First-principles data

With r2SCAN meta-GGA, we obtain for Dy₂FeGa₈ (P4/mmm) a second-order elastic constant C11 of 158 GPa, a second-order elastic constant C12 of 30.5 GPa, a second-order elastic constant C13 of 47.1 GPa, a second-order elastic constant C33 of 157 GPa, a second-order elastic constant C44 of 50.5 GPa and a second-order elastic constant C66 of 44.9 GPa. Calculations on AgPSe₄ (P1̄) with r2SCAN+rVV10 shifted to the HSE06 gap yield a calculated absorption onset relative to the band gap of 0.11 eV, a lowest photon energy with direct absorption coefficient α_dir ≥ 10 μm⁻¹ of 1.27 eV, a direct absorption coefficient at 589 nm of 35 per μm and a maximum theoretical PV efficiency for a 0.5-micrometer-thick absorber (direct absorption only) of 29.0 %. Calculations on K2Al(IO3)6 (R-3) with r2SCAN meta-GGA yield a N(EF) with SOC of 0.28 per eV per atom. With r2SCAN+rVV10, we obtain for C₁₃H₁₄N₂O₄S₂ (P2₁) a formation enthalpy of -0.24 eV per atom. Calculations on KCu₂ICl₂ (P2₁/m) with r2SCAN+rVV10 yield a Cu quadrupolar coupling magnitude of 13.2 MHz, a frequency of the uppermost Cu NQR line of 6.90 MHz, an EFG Vzz (I) of 34.2 ×10²¹ V/m², a η of the EFG at I of 0.18, an I quadrupolar coupling magnitude of 568 MHz and a frequency of the uppermost I NQR line of 169 MHz. With r2SCAN meta-GGA, we obtain for uranium rhodium germanium (Pnma) an EFG Vzz (Rh) of 10.9 ×10²¹ V/m², a η of the EFG at Rh of 0.32, an EFG Vzz (Ge) of 6.92 ×10²¹ V/m², a η of the EFG at Ge of 0.00, a Ge quadrupolar coupling magnitude of 32.8 MHz and a frequency of the uppermost Ge NQR line of 5.47 MHz. With r2SCAN meta-GGA, we obtain for the 193Ir Mössbauer parameters of K₂NaIrO₄ (I4̄) an isomeric shift of iridium referred to Ir metal of 2.77 mm/s. Calculations on BaPd₃In (Imma) with r2SCAN meta-GGA yield a mean atomic volume of 23.8 Å3/atom. With r2SCAN shifted to the HSE06 gap, we obtain for KSc(SeO₄)₂ (C2/m) a lowest photon energy with direct absorption coefficient α_dir ≥ 1 μm⁻¹ of 6.37 eV, a calculated absorption onset relative to the band gap of 0.57 eV, a lowest photon energy with direct absorption coefficient α_dir ≥ 10 μm⁻¹ of 6.94 eV, a direct absorption coefficient at 589 nm of 0.00 per μm and a maximum theoretical PV efficiency for a 0.5-micrometer-thick absorber (direct absorption only) of 0.0 %. Calculations on Sc₅Sn₃S (P6₃/mcm) with r2SCAN meta-GGA yield an average Sc Bader charge of 1.48 e, an average Sn Bader charge of -1.96 e and an average S Bader charge of -1.53 e. Calculations on ScTi₃Co₂ (Pmc2₁) with r2SCAN meta-GGA yield a net spin moment of 0.00 μB per atom. With r2SCAN+rVV10, we obtain for Cs₂K₃TlBr₆ (C2/m) a Cs 5p orbital occupancy per atom of 6.0, an occupied Cs 5p band center relative to the valence band maximum of -6.79 eV, a K 3p orbital occupancy per atom of 6.0, an occupied K 3p band center relative to the valence band maximum of -11.96 eV, a Tl 6s orbital occupancy per atom of 2.0 and an occupied Tl 6s band center relative to the valence band maximum of -3.32 eV.